DFT results

Within r2SCAN on HSE06 geometries, the point defect Ni_Al in w-aluminum nitride (charge -2, spin 1/2, about Cs symmetry, nucleus: Al with 4 N at 1.88 to 1.89 Å, 5.06 Å from the atom with the most spin) (remark: the isotropic part lacks core polarization) is found to have an isotropic ²⁷Al HFCC of 4.45 MHz and an axial part b of the aluminum-27 hyperfine interaction (A∥ = A_iso + 2b) of 0.49 MHz.